DFT results

harmonic transition-state theory on RPBE//rev-vdW-DF2 predicts that the reaction SiCl4* → SiCl3* + Cl* on Si-terminated NiSi2(111) precovered with 5.2 CH2CHCH2 per nm² (1.15 nm² cell) (remark: the layer has a lower arrangement that the search missed; the surface itself rearranges; the search may have missed a lower arrangement of the layer; the barrier may be too low, as DFT didn't follow the whole path; may be too fast, as any rise to the separated fragments isn't counted) has a log₁₀ of the reaction probability per gas-surface collision at 300 °C, without blocking by the layer of -32.9.
GGA-PBEsol predicts that the band of the bend of CH bonded to two C (the 6th highest in wavenumber of 9 such; one mode per cell) at the reacting site after the step Si-H* + SiPh(OMe)3 → Si-SiPh(OMe)2* + MeOH on H-terminated Si(100)-(2×1) (one H per dimer atom) (1.2 nm² supercell) (remark: the product may have lower forms) has a harmonic normal-mode frequency of 904 cm-1.
r²SCAN predicts that a Ga atom (neighbours O at 1.79, 1.80, 1.83 and 1.95 Å; nearest metal In at 3.02 Å; 2.36 Å from the defect) at interstitial H (charge +1; as a hydroxyl; nearest metals Ga at 2.4 Å, In at 2.5 Å, In at 2.8 Å, In at 2.9 Å and In at 3.0 Å) in a-In–Ga–Zn–O with cation ratio In:Ga:Zn = 3:2:1 (remark: not checked against measurements; a learned potential made the glass; without the cell's charged background, about 0.2 eV higher per unit of positive charge; with the core hole its sign may differ) has an initial-state Ga 1s core-level shift (CLS) from the mean Ga binding energy in the defect-free film of 0.22 eV and a Ga 1s binding energy shift in the initial-state approximation, relative to the same atom without the defect of 0.49 eV.
r²SCAN with half a core hole gives an O atom (neighbours Ga at 1.89 Å (which has 5 O), Zn at 2.01 Å (5 O), In at 2.07 Å (6 O), In at 2.15 Å (6 O)) in amorphous In-Ga-Zn oxide (In:Ga:Zn = 2:2:1) (defect-free, quenched sample 5, 1 eV broadening, energy scale calibrated to ZnO's measured peak) (remark: such values missed their lab check; a learned potential made the glass) a rising-edge energy at 0.25 Mb in the O K-edge absorption spectrum of 532.28 eV, an absorption-weighted mean photon energy ⟨E⟩ at the O K edge from 528 to 548 eV of 539.26 eV, a X-ray absorption peak energy Ep (O K edge, 1st of 3 peaks) of 534.8 eV, an energy position of oxygen K-edge XANES peak 2 of 3 of 539.1 eV and an O K-edge photoabsorption peak location (no. 3 of 3) of 542.7 eV.
rev-vdW-DF2//r²SCAN+rVV10 predicts that the reaction O-AlMe2* + H2 → O-AlHMe* + CH4 (co-reactant's ligand exchange; following O-H* + AlMe3 → O-AlMe2* + CH4; the grafted Al is bonded to one O and one OH of the surface) on α-cristobalite SiO2(101) with 4.9 single silanols per nm² (1.63 nm² cell) (remark: r2SCAN+rVV10 missed its lab check on barriers) has a forward barrier from the adsorbed state of 1.69 eV, a ΔE‡ relative to separated reactants of 1.61 eV and a reverse activation energy relative to the adsorbed products of 1.31 eV.
r²SCAN+rVV10//rev-vdW-DF2 gives the reaction NH2* + O* → NH* + OH* on Ir(100) (remark: not checked against measurements) a ΔE of reaction with adsorbates at infinite separation of 0.09 eV.
TASK predicts that an O vacancy with added H near the interface of SiO2 on the polar faces of 4H-SiC (5.0 Å into the amorphous SiO2 from interface 1, the Si face, (0001), of 4H-SiC against SiO2) (remark: one site in one model; shallow levels aren't counted) has a lowest-formation-energy charge state with the Fermi level at the valence band edge of 4H-SiC of 1 e and a stable charge state for EF at the 4H-SiC conduction band minimum of -1 e.
HSE06 on r²SCAN geometries gives Na interstitial at an a-type TED in gallium nitride (#186) (Burgers vector 1/3⟨11-20⟩, line along [0001], glide plane (1-100), core structure: 8 ring, one defect per 10.4 Å of line) (remark: the same calculation in r2SCAN missed its lab check in Si; the clean core has a lower form, which was corrected for; the core shifts or is rebuilt, so it depends on the defects' spacing) an Eb to the dislocation (Eb > 0 attractive), EF − E_VBM = 0.65 eV of 3.87 eV and an Eb to the dislocation (Eb > 0 attractive), EF − E_VBM = 2.84 eV of 5.15 eV.
transition-state theory on RPBE with r²SCAN+rVV10's prefactor predicts that one Au adatom at the triangular-microfaceted B step of the Al(111) surface (remark: the same calculation in r2SCAN+rVV10 missed its lab check on barriers) has an intralayer hop rate per path on the terrace, 25 °C of 2.6e+10 s⁻¹ and an intralayer hop rate per path on the terrace, 100 °C of 5.7e+10 s⁻¹.
r²SCAN molecular dynamics gives one impact of a neutral 25 eV Ne atom on structurally rearranged model of a-Si3N4 with F and NH species (incident along the surface normal, aim point 0.1 Å from the topmost Si, trajectory 0.69 Å from F (0.6 Å above the top) and 0.10 Å from Si (0.8 Å below the top), T = 0 K) (remark: one trajectory, not a mean; a learned potential made the glass) a max. Ne depth relative to the highest host atom (positive below, negative above) of -0.65 Å, a minimum projectile–F separation during the impact of 1.34 Å, a minimum projectile–N separation during the impact of 1.78 Å, a minimum projectile–Si separation during the impact of 2.07 Å, a maximum Si recoil energy in the slab of 1.09 eV and a maximum N recoil energy in the slab of 1.15 eV.
PBEsol on rescaled r²SCAN geometries predicts that cleavage fracture along a (-111) sheet of H_i defects in hafnium oxide (#14) (baddeleyite (monoclinic), a < b < c, β = 100°, 4.57 H/nm² (2 per primitive surface cell), charge-neutral cell, cleaved between planes 0.67 Å apart, O-terminated on both faces) (remark: not checked against measurements) has a change in relaxed cleavage energy per hydrogen atom (energy of segregation from the crystal to the cleaved surface, negative means embrittlement) of -0.81 eV, a relative change in relaxed cleavage energy compared with the pristine crystal of -25.0 % and a Griffith work of fracture after relaxation (both fracture surfaces together) of 1.774 J m-2.
r²SCAN+rVV10 gives a slab model of the monoclinic HfO2 (-111) surface (P21/c, free-standing, 6 cation layers) (with 2 H2O taken up on each face, doped with 1 La for Hf and 1 interstitial H per 44 Å² cell, dopants in the second cation layer) (remark: not checked against measurements; sensitive to the arrangement of H) a vacuum-level step change ΔΔE_vac (doped minus undoped, dopant side minus opposite side) of -0.25 eV.
HSE06 on r²SCAN geometries predicts that an O atom (bonded to 1 Ga and 2 Zn; 2.86 Å from the defect) at an O vacancy (charge +2; the missing O was bonded to 1 Ga and 3 Zn; nearest metals Zn at 2.1 Å, Zn at 2.3 Å, Zn at 2.5 Å, Ga at 3.1 Å and Zn at 3.3 Å) in amorphous Ga-Zn oxide (Ga:Zn = 1:2) (remark: such values missed their lab check; a learned potential made the glass; includes a lasting rearrangement of the glass) has a C_Q(¹⁷O) of 6.12 MHz.
r²SCAN molecular dynamics predicts that a primary Te recoil in antimony telluride (tetradymite structure, 3-fold coordinated by Sb, 140-atom supercell at 0 K, r2SCAN+rVV10 lattice constants, recoil ~3° from [000-1] and 121° from a bond direction, impact parameter 2.2 Å with the Sb atom 4.8 Å ahead, single trajectory at 10.9 eV recoil energy) has a recoil atom kinetic energy after 7.97 fs of 10.68 eV, a recoil atom kinetic energy after 10.77 fs of 10.53 eV, a recoil atom kinetic energy after 16.43 fs of 10.14 eV, a recoil atom kinetic energy after 25.15 fs of 9.44 eV, a recoil atom kinetic energy after 37.32 fs of 8.30 eV and a recoil atom kinetic energy after 54.02 fs of 6.26 eV.
PBEsol ΔSCF on r²SCAN+rVV10 geometries gives a surface Ge atom (bonded to 3 Ge, and to I of the adsorbate; 0.6 Å below the adsorbate-free surface's top heavy atom; one of 3 alike) beside intact adsorbed HfI4 on bare Ge(100) p(2×2) surface with tilted dimers (adsorbate coverage of 0.78 per nm²) (remark: its lab check passed, but had no case like this; a 3p hole stands in for the 3d one) a Ge 3d5/2 BE (vs. E_vac of the adsorbate-free surface, one-point calibration to experiment) of 34.01 eV and a Ge 3d5/2 binding energy shift relative to the substrate peak of 0.19 eV.
rev-vdW-DF2 gives subsurface N interstitial in Ru(10-10) (weakest-bound N at 10.1 atoms/nm² (7/cell), most stable subsurface site at depth ≤ 2.15 Å, others still adsorbed) (remark: this method missed its lab check on pure metals; metastable, as a structure with another adatom moved lies lower; reference state: metastable, as a structure with two adatoms bonded lies lower) an energy relative to adsorbed N of 0.50 eV.
r²SCAN gives an In atom (bonded to 5 O; 3.43 Å from the defect) at an O vacancy (charge +2; the missing O was bonded to 2 In and 1 Zn; nearest metals Zn at 1.7 Å, In at 2.5 Å, In at 2.6 Å, In at 3.4 Å and In at 3.5 Å) in a-In–Ga–Zn–O with cation ratio In:Ga:Zn = 10:1:1 (remark: such values missed their lab check, which had only other elements; a learned potential made the glass) a ¹¹⁵In nuclear quadrupole coupling constant (C_Q) of 208 MHz and an EFG asymmetry parameter η of 0.20.
r²SCAN+rVV10 gives a lone In atom on unsupported monolayer 1H-MoS2 with one S vacancy on the upper face, under 6% in-plane biaxial tension (at the energy maximum along the penetration reaction coordinate) a deformation energy, E_def, of the 2D sheet of 2.84 eV.
RPBE//r²SCAN+rVV10 gives a neutral Se atom on Ge's site in chlorine-passivated germanium (001) surface with 2×1 periodicity (surface cell area 1.28 nm²) (remark: r2SCAN+rVV10 missed its lab check; includes a rearrangement of the surface; other bonds change too) a segregation energy from the ninth to the top atomic layer, negative if favourable of -0.75 eV.
r²SCAN gives a Na substitutional on Al in wurtzite aluminum nitride (spin state with total moment 2 μB for defect charge +2 and 3 μB for defect charge +1) (remark: the spin is unsure; may be a broken-symmetry spin state; one charge would lose its carrier to a band; such barriers missed their lab check, and real ones can be far lower) a classical activation energy for hole capture at charge +1, from the CC diagram of 0.49 eV and a ΔEb for h⁺ capture (Marcus), initial charge state +1 of 0.50 eV.
PBEsol on r²SCAN geometries predicts that Sc dissolved in silver (#225) (remark: the same calculation in r2SCAN missed its lab check on differences between solutes) has an activation energy for vacancy-mediated diffusion at equilibrium, referenced to the most stable site of 1.74 eV.
r²SCAN gives wurtzite-phase CdSe (P6_3mc) with an I concentration of 4.9×10²⁰ cm⁻³ (2.78% of the Se sites) (neutral impurity under periodic boundary conditions, site-symmetry group 3m, cell constrained to the undoped r2SCAN+rVV10 lattice) (remark: not checked against measurements) an interatomic distance from I averaged over its first nearest neighbors (1NN) of 2.997 Å, a d_min(I–NN) of 2.992 Å, a maximum nearest-neighbor (NN) distance d_max of I of 3.010 Å, an I off-center displacement of 0.01 Å and an average nearest-neighbor distance of the replaced atom in the undoped crystal of 2.642 Å.
harmonic transition-state theory on r²SCAN+rVV10//rev-vdW-DF2 gives the dissociation SiH3N(CH3)2* → SiH2N(CH3)2* + H* on the mixed Ru/Si-terminated RuSi(110) surface (CsCl structure) precovered with 6.2 CO per nm² (0.97 nm² surface supercell) (remark: the same calculation in rev-vdW-DF2 missed its lab check on clean surfaces' barriers; the surface itself rearranges; an adsorbed state may be short-lived; may be too fast, as any rise to the separated fragments isn't counted) a log10 of the rate constant of the forward reaction in s⁻¹ at 200 °C of 6.6, a log10 of the rate constant of the forward reaction in s⁻¹ at 300 °C of 7.8 and a log10 of the rate constant of the forward reaction in s⁻¹ at 400 °C of 8.6.
RPBE on r²SCAN geometries predicts that one impact of a neutral 25 eV Ar atom on bare amorphous InGaZnO4 (incident along the normal, on a line that passes 1.57 Å from Ga 1.9 Å below the top and 1.76 Å from O 2.2 Å below the top, slab at 0 K, at the moment of the greatest force on the projectile) (remark: not checked against measurements; one trajectory, not a mean; a learned potential made the glass) has a potential energy referenced to the undisturbed surface and a distant projectile of 5.90 eV.